First-principles data

r2SCAN with spin–orbit coupling run on tetragonal Er2MgGe2 (erbium magnesium germanide) in P4/mbm, No. 127 (remark: The undoped crystal's own electrons and holes change the coefficient by 10 μV/K or more up to 10²¹ per cm³ at 300 K, up to 10²¹ at 600 K and up to 10²¹ at 900 K, and the second set's often at heavier doping and lower temperature too. Those values hang on the overlap, and on giving electrons and holes the same relaxation time. r2SCAN can close a real gap. In the DFT code and without spin-orbit coupling, HSE06 gives these bands no gap) finished: undoped Seebeck coefficient with scattering by density of states (300 K) = 7 μV/K, undoped Seebeck coefficient with scattering by density of states (600 K) = 9 μV/K, undoped Seebeck coefficient with scattering by density of states (900 K) = 9 μV/K
r2SCAN with spin–orbit coupling run on triclinic AsTeSe2 in P1, No. 1 (remark: The undoped crystal's own electrons and holes change the coefficient by 10 μV/K or more up to 10¹⁸ per cm³ at 900 K, and the second set's often at heavier doping and lower temperature too. Those values hang on the gap, and on giving electrons and holes the same relaxation time. r2SCAN usually makes a gap too narrow. HSE06 gives these bands a gap of 1.35 eV) finished: undoped conductivity over relaxation time (600 K) = 0.00054 ×10¹⁸ per Ω m s, undoped conductivity over relaxation time (900 K) = 0.022 ×10¹⁸ per Ω m s